| formula | space group | case | theory | remark | result |
|---|---|---|---|---|---|
| WZn6TeN8 | Pm, monoclinic | uniaxial strain ∥ [001]: -2.4% | DFT-PBEsol | - | strain-induced change in total energy 4.106 meV atom⁻¹; uniaxial stress (tension positive) -4.259 GPa |
| KLiTa2O6 | R3 | +1.5% biaxial strain in the (0001) plane | DFT (r2SCAN) | - | strain-induced change in total energy 2.947 meV atom⁻¹; mean in-plane stress σ_∥ (positive = tensile) 2.829 GPa |
| tetragonal IrV | - | +1.5% equibiaxial strain in (001), other strain components zero | PET-OMat-S (machine-learned potential) | - | strain-induced change in total energy 10.83 meV atom⁻¹; mean in-plane stress σ_∥ (positive = tensile) 8.143 GPa |
| AlGa2PAs2 | P3m1, trigonal | uniaxial [0001] strain of +2.4%, laterally clamped | PW91 | - | strain-induced change in total energy 5.569 meV atom⁻¹; uniaxial stress (tension positive) 3.230 GPa |
| InSc7N8 | P2/m, monoclinic | (001) biaxial strain, ε = -3% | DFT-PBE | - | strain-induced change in total energy 32.45 meV atom⁻¹; mean in-plane stress σ_∥ (positive = tensile) -15.27 GPa |
| Nb2BiTaLi4O12 | R3, rhombohedral | uniaxial strain ∥ [0001]: +1.5% | optB88-vdW | doubtful: it includes the strain energy of another functional's geometry | strain-induced change in total energy -0.289 meV atom⁻¹ |
| Zn2As2O7 | C2/m, monoclinic | uniaxial strain ∥ [010]: +2% | CHGNet 0.3.0 (machine-learned potential) | - | strain-induced change in total energy 0.805 meV atom⁻¹; uniaxial stress (tension positive) 1.022 GPa |
| AlGaO3 | Pmn21, orthorhombic | (001) biaxial strain, ε = -0.5% | DFT-PBEsol | - | strain-induced change in total energy 0.574 meV atom⁻¹; mean in-plane stress σ_∥ (positive = tensile) -0.677 GPa |
| SnGeSi14 | P-42m, tetragonal | uniaxial [001] strain of +4.5%, laterally clamped | PET-OMAD-S (machine-learned potential) | - | strain-induced change in total energy 16.87 meV atom⁻¹; uniaxial stress (tension positive) 5.593 GPa |
| GeSi2O6 | C2, monoclinic | uniaxial [001] strain of +1.6%, laterally clamped | rigid-ion Morse (force field) | - | strain-induced change in total energy 0.816 meV atom⁻¹; uniaxial stress (tension positive) 1.184 GPa |
| TiZrI8 | C2, monoclinic | (100) biaxial strain, ε = -0.5% | PBE+D3(BJ) | - | strain-induced change in total energy 0.251 meV atom⁻¹; mean in-plane stress σ_∥ (positive = tensile) -0.186 GPa |
| GaIn5N6 | P3m1, trigonal | uniaxial strain ∥ [11-20]: -3% | DFT-PBEsol | - | strain-induced change in total energy 6.944 meV atom⁻¹; uniaxial stress (tension positive) -4.983 GPa |
| Cd3ZnS3Se | R3m | +0.8% biaxial strain in the (10-10) plane | PET-OMat-S+D3(BJ) (machine-learned potential) | - | strain-induced change in total energy 0.877 meV atom⁻¹; mean in-plane stress σ_∥ (positive = tensile) 0.696 GPa |
| Ti2PbBaO6 | Amm2, orthorhombic | (001) biaxial strain, ε = -0.75% | DFT-PBE | - | strain-induced change in total energy 1.443 meV atom⁻¹; mean in-plane stress σ_∥ (positive = tensile) -2.400 GPa |
| BiSnSbTe4 | - | 2D sheet, uniaxially strained in-plane by +1%, normal to a shortest lattice vector | PET-OMat-S (machine-learned potential) | - | strain-induced change in total energy 0.438 meV atom⁻¹; uniaxial stress (tension positive) 0.562 N/m |
| SnHfS4 | P-3m1, trigonal | uniaxial strain ∥ [11-20]: +1% | PBE+D3(BJ) | - | strain-induced change in total energy 0.859 meV atom⁻¹; uniaxial stress (tension positive) 1.231 GPa |
| CoCu5Sn6 | R-3 | +3% biaxial strain in the (0001) plane | SevenNet-l3i5 (machine-learned potential) | - | strain-induced change in total energy 12.29 meV atom⁻¹; mean in-plane stress σ_∥ (positive = tensile) 3.499 GPa |
| ScInO3 | R32 | -3% biaxial strain in the (0001) plane | DFT-PBE | - | strain-induced change in total energy 23.26 meV atom⁻¹; mean in-plane stress σ_∥ (positive = tensile) -9.943 GPa |
| α-LiAlO2 | R-3m | -1% biaxial strain in the (0001) plane | PBE+D3(BJ) | - | strain-induced change in total energy 2.572 meV atom⁻¹; mean in-plane stress σ_∥ (positive = tensile) -5.193 GPa |
| Zn2HgCdS4 | Cm, monoclinic | (010) biaxial strain, ε = -1.2% | PET-OMat-S+D3(BJ) (machine-learned potential) | - | strain-induced change in total energy 2.090 meV atom⁻¹; mean in-plane stress σ_∥ (positive = tensile) -1.205 GPa |
| BN | - | 2D sheet, in-plane ε_xx = ε_yy = +0.75% | DFT-PBEsol | - | strain-induced change in total energy 3.242 meV atom⁻¹; average in-plane stress (tensile positive) 2.606 N/m |
| PbHfBa2O6 | P4/mmm, tetragonal | uniaxial strain ∥ [001]: -1.2% | DFT-PBE | - | strain-induced change in total energy 1.607 meV atom⁻¹; uniaxial stress (tension positive) -2.711 GPa |
| Al2CuAg | P-6m2, hexagonal | -1.5% equibiaxial strain in (0001), other strain components zero | PET-MAD-S 1.6 (machine-learned potential) | - | strain-induced change in total energy 4.934 meV atom⁻¹; mean in-plane stress σ_∥ (positive = tensile) -3.671 GPa |
| Nb4Ta2AsP5 | Cm, monoclinic | uniaxial strain ∥ [010]: -2% | DFT-PBEsol | - | strain-induced change in total energy 4.775 meV atom⁻¹; uniaxial stress (tension positive) -4.856 GPa |